DFT results

RbHgF3 (C2/m, No. 12)
functional: r2SCAN+rVV10
calculated electronic band gap: 2.5 eV